{"formula": "monoclinic P21/c Hf0.5Zr0.5O2 with 6.25% cation-site Sc doping and 1.56% of O sites vacant for charge compensation", "case": "coherent with the (001) plane of the polar phase at -3% biaxial strain, in its own most stable orientation, one SQS supercell (Hf15Zr15Sc2O63)", "xc": "DFT-PBEsol", "remark": "not checked against measurements", "mean strain-clamped static permittivity, electronic plus ionic": 18.0, "out-of-plane static dielectric constant (constant strain, long axis parallel to the film normal, twofold axis perpendicular to it)": 15.7, "mean high-frequency relative permittivity": 5.14, "smallest principal static relative permittivity, strain-clamped": 15.4, "intermediate principal component of the static permittivity tensor (clamped)": 18.8, "largest principal static dielectric constant at fixed strain": 19.7}
{"formula": "the gas-phase dissociative electron attachment e⁻ + ReI4 → ReI3 + I⁻", "xc": "CCSD(T)//ωB97X-D3(BJ)", "remark": "not checked against measurements", "0 K thermochemical limit for the reaction [eV]": -0.88}
{"formula": "amorphous Si3N4 with 4.3 NH2 and 4.3 NH per nm²", "case": "reaction N-H* + MoCl5 → N-MoCl4* + HCl at a full inhibitor layer of pivalic acid (bound by tBuCOOH + NH2* → C5H9O2* + NH3; 3.4 per nm²), less one molecule per cell,, 1.16 nm² cell, gas at 10 Pa", "xc": "transition-state theory on r2SCAN+rVV10", "remark": "not checked against measurements; from a constrained structure, not a true saddle; its edge-sharing tetrahedra may be unusually reactive; one patch of a glass that a learned potential made; the slab has a lower form; the true top may be higher; with estimated vibrations", "Arrhenius activation energy of the reaction from the adsorbed state at 400 °C [eV]": 0.41, "base-10 logarithm of the Arrhenius A factor for reaction from the adsorbed precursor state in s⁻¹ at 400 °C": 13.2, "log10 of the surface reaction rate constant relative to the adsorbed state, k in s⁻¹, T = 400 °C": 10.1, "log10 γ (γ = reaction probability per collision) at 400 °C": -1.8}
{"formula": "silicon (100) surface (2×1) whose dimers each carry one hydrogen atom and one OH group, with all the groups on the same side of the row", "case": "F atom (bonded to Hf; one of 4 alike) of intact adsorbed HfF4, areal coverage of 0.85 per square nanometer", "xc": "PBEsol ΔSCF on r2SCAN+rVV10 geometries", "remark": "its lab check passed, but had no case like this", "F 1s BE (vs. E_vac of the adsorbate-free surface, one-point calibration to experiment) [eV]": 689.41}
{"formula": "amorphous In-Ga-Zn-O (In:Ga:Zn = 3:1:2)", "case": "O atom (bonded to 3 Ga and 1 Zn; to 1 In and 2 Ga without the defect; 2.58 Å from the defect) at an O vacancy holding two H (charge 0; as two H on metals; the missing O was bonded to 1 In, 1 Ga and 2 Zn; nearest metals Zn at 1.9 Å, Ga at 1.9 Å, Zn at 2.2 Å, In at 2.8 Å and Ga at 3.4 Å)", "xc": "DFT (r2SCAN)", "remark": "not checked against measurements; a learned potential made the glass; with the core hole its sign may differ", "O 1s binding energy shift in the initial-state approximation, relative to the O mean in the pristine film [eV]": 0.13, "initial-state ΔBE(O 1s) vs. the same atom without the defect [eV]": -0.34}
{"formula": "PtCl2(CO)2/SiH4/H2 thermal ALD process for PtSi on Si-terminated PtSi(011) (b < a < c)", "case": "doses: 10 Pa for 2 s then 100 Pa for 10 s then 100 Pa for 10 s, with 5 s purges", "xc": "a mean-field microkinetic model on r2SCAN+rVV10//rev-vdW-DF2 (worse than guessing on published processes)", "remark": "this model missed its lab check; growth from the precursor alone may be false; the model has no sink for the precursor's carbon, so any that stays limits growth; no sign that the precursor is stable; some by-products' volatility is assumed; saturation is unsure, as dense layers rebuild the surface; a dose's limit may be the assumed depth at some temperatures", "top of the ALD temperature window over a 50 to 400 °C sweep [°C]": 400}
{"formula": "gas-phase dissociative electron attachment e⁻ + SnMe3(OAc) → SnMe3⁻ + OAc", "xc": "PBE0-D3(BJ)//ωB97X-D3(BJ)", "remark": "not checked against measurements", "0 K thermochemical limit for the reaction [eV]": 2.45}
{"formula": "isolated neutral O–Hf atom pair", "case": "pair potential normalized to the Coulomb repulsion of the bare nuclei, lowest electronic state obtained", "xc": "scalar-relativistic r2SCAN", "remark": "not checked against measurements; lacks spin-orbit coupling, which matters here", "ratio of the interatomic potential to the unscreened nuclear Coulomb repulsion at 1.4 Å": -0.000656, "ratio of the interatomic potential to the unscreened nuclear Coulomb repulsion at 1.5 Å": -0.00121}
{"formula": "SiO2 (amorphous)", "case": "one NH3 molecule, guest in the most stable position of one cell, its centre 2.29 Å from the nearest atom of the empty glass, nearest guest–host pair H–O at 1.88 Å", "xc": "r2SCAN+rVV10", "remark": "not checked against measurements; a learned potential made the glass", "dissolution energy (referenced to the free gas, negative if favorable) [eV]": -0.56, "zero-point correction to the dissolution energy [eV]": 0.18}
{"formula": "adsorbate-free Ir (111) facet", "case": "surface Ir atom (bonded to 9 Ir, and to N of the adsorbate; 0.2 Å above the adsorbate-free surface's top heavy atom) beside reacted N2O (split into N2 (on Ir) and O (on Ir)), areal coverage of 0.98 per square nanometer", "xc": "PBEsol ΔSCF on r2SCAN+rVV10 geometries", "remark": "other products may be lower", "binding energy E_b of the iridium 4f7/2 level with respect to the Fermi energy after calibration to one experimental line [eV]": 60.88, "ΔBE(Ir 4f7/2) vs. the substrate peak [eV]": 0.07}
{"formula": "splitting of an adsorbed N2 molecule into 2 N adatoms on Ni(111)", "xc": "rev-vdW-DF2", "remark": "not checked against measurements", "reaction energy with each species adsorbed separately [eV]": 0.00}
{"formula": "antipolar orthorhombic (Pbca) HfO2 with La on 6.25% of the cation sites, Al on 6.25% of the cation sites and compensating vacancies on 3.12% of the O sites", "case": "stress-free, one quasi-random Hf28La2Al2O62 cell", "xc": "DFT (LDA)", "remark": "not checked against measurements", "pseudocubic short-axis length [angstrom]": 4.988, "second-longest pseudocubic lattice parameter [angstrom]": 5.047, "longest pseudocubic lattice parameter [angstrom]": 5.137}
{"formula": "initially bare Cu(111), after adsorbing 1.5 O per nm²", "case": "reaction 1/2 O2(g) → O(surface), 0.66 nm² cell", "xc": "RPBE//r2SCAN+rVV10", "remark": "r2SCAN+rVV10 missed its lab check", "mean differential reaction energy over the range from zero to this coverage [eV]": -1.15}
{"formula": "amorphous InGaZnO4 with a low mass density of 4.75 g cm⁻³", "case": "Zn atom (neighbours O at 1.85, 1.88 and 1.89 Å; nearest metal Zn at 2.73 Å; 2.55 Å from the defect) at an O vacancy holding two H (charge +1; as H2; the missing O was bonded to 1 Ga and 2 Zn; nearest metals Ga at 1.8 Å, Zn at 2.6 Å, Zn at 2.8 Å, In at 3.1 Å and Ga at 3.7 Å)", "xc": "DFT (r2SCAN)", "remark": "not checked against measurements; a learned potential made the glass; the structure isn't a minimum in HSE06; the isotropic part lacks core polarization; this form is never the stable one in HSE06", "isotropic ⁶⁷Zn hyperfine coupling constant [MHz]": -2.3, "principal ⁶⁷Zn HFCC (smallest in magnitude) [MHz]": 0.4, "principal value of A(⁶⁷Zn) with the second-largest magnitude [MHz]": -2.5, "principal ⁶⁷Zn hyperfine coupling constant of largest magnitude [MHz]": -4.6}
{"formula": "MeCHO adsorbed on bare Mo(110)", "case": "molecularly adsorbed at 0.89 per nm²", "xc": "r2SCAN+rVV10", "net Bader charge of the adsorbate [e]": -1.02, "change in work function on adsorption (ΔΦ) [eV]": -0.36}
{"formula": "OH on clean TiN(100)", "case": "molecularly adsorbed at 0.86 per nm²", "xc": "r2SCAN+rVV10", "distortion energy of the surface on adsorption [eV]": 0.79, "deformation energy of the adsorbate [eV]": 0.01, "E_int between the deformed adsorbate and surface [eV]": -4.87, "nonlocal dispersion component of E_ads [eV]": -0.08, "zero-point energy change upon adsorption (ΔZPE) [eV]": 0.10, "highest harmonic wavenumber of the adsorbate [cm^-1]": 3858}
{"formula": "Mn single atom on suspended monolayer h-BN with a single V_N defect", "case": "at the top of the penetration barrier", "xc": "r2SCAN+rVV10", "remark": "the top is a crossing of two electronic states", "height above the mid-plane of the sheet [angstrom]": -1.00, "Bader charge of Mn [e]": 0.69, "μ_Mn (Hirshfeld) [Bohr magnetons]": 3.44, "total spin moment of the cell [Bohr magnetons]": 4, "shortest Mn–B interatomic distance [angstrom]": 1.79, "shortest Mn–N interatomic distance [angstrom]": 1.98}
{"formula": "amorphous HfO2 with 6.7 OH/nm²", "case": "reaction [C4H10N]* + Hf(NMe2)4 → NMe2* + [C4H10N]Hf(NMe2)3 (Hf(NMe2)4 = tetrakis(dimethylamido)hafnium) at a full inhibitor layer of butylamine (bound by BuNH2 + OH* → C4H10N* + H2O; 4.2 per nm²), less one molecule per cell,, 1.19 nm² periodic slab, gas held at 10 Pa", "xc": "transition-state theory on r2SCAN+rVV10", "remark": "not checked against measurements; from a constrained structure, not a true saddle; one patch of a glass that a learned potential made; the constraint may raise the top; the products lie above the transition state; with estimated vibrations", "base-10 logarithm of the Arrhenius A factor for reaction from the adsorbed precursor state in s⁻¹ at 250 °C": 7.5, "log10 of the surface reaction rate constant relative to the adsorbed state, k in s⁻¹, T = 250 °C": -1.5}
{"formula": "amorphous In-Ga-Zn-O (In:Ga:Zn = 2:1:1)", "case": "O atom (bonded to 2 In and 1 Ga at 1.89 to 2.08 Å), defect-free quenched configuration #6", "xc": "DFT (r2SCAN)", "remark": "such values missed their lab check; a learned potential made the glass", "C_Q(¹⁷O) [MHz]": 3.98, "asymmetry η_Q of the quadrupole coupling tensor": 0.77}
{"formula": "H-transfer step from adsorbed CH3NHCHCH2 to the Co(0001) surface, CH3NHCHCH2* → CH3NHCCH2* + H*", "xc": "optB88-vdW//rev-vdW-DF2", "remark": "not checked against measurements", "reaction energy with each species adsorbed separately [eV]": 0.01}
{"formula": "2×1 reconstruction of the clean Si(001) surface", "case": "reaction AsH3(g) → AsH2* + H* (dissociative adsorption; AsH2 goes to the Si atom and H to the P atom) at the two atoms of one dimer (bare Si and bare P), 2.36 nm² supercell", "xc": "transition-state theory on r2SCAN+rVV10", "remark": "this method missed its lab check on barriers; the adsorbed state is at another site", "base-10 logarithm of the rate constant (s⁻¹) at 400 °C, with the adsorbed state as the initial state": 6.4, "base-10 logarithm of the rate constant (s⁻¹) at 600 °C, with the adsorbed state as the initial state": 7.9, "base-10 logarithm of the rate constant (s⁻¹) at 800 °C, with the adsorbed state as the initial state": 8.8, "base-10 logarithm of the rate constant (s⁻¹) at 1000 °C, with the adsorbed state as the initial state": 9.5}
{"formula": "bare θ-TaN(0001), ending in Ta", "case": "etch step Cl2(g) → 2 Cl (each on 3 Ta) (Cl2 breaking its Cl-Cl bond), 0.89 nm² supercell", "xc": "rev-vdW-DF2//r2SCAN+rVV10", "remark": "not checked against measurements; its electronic state is in doubt; the surface is metastable, as it has a lower form", "energy of reaction, separated reactants to product [eV]": -6.96}
{"formula": "N_O defect in a-In-Ga-Zn-O with a cation ratio of In:Ga:Zn = 2:1:2", "case": "O site originally coordinated by Zn (1.98 Å) and two In (2.08 and 2.09 Å)", "xc": "DFT (r2SCAN)", "remark": "a learned potential made the glass; not checked against measurements, and a related check on crystals missed; the RPA puts such levels lower in energy; one site in one model", "transition level (+/-) below E_c [eV]": 0.54}
{"formula": "bare RuAl(110)", "case": "C atom (bonded to 3 H and Al, and to Ru of the surface) of intact adsorbed AlMe2(OiPr), coverage 1.00 per nm²", "xc": "r2SCAN on r2SCAN+rVV10 geometries", "remark": "at best metastable, as a reacted form is lower", "Bader charge on C in the ground state [e]": -0.53, "net Bader charge of the core-ionized carbon atom, core-hole charge included [e]": -1.26, "increase in the adsorbate's Bader electron population with the core hole (an overestimate of the charge transfer)": 0.60}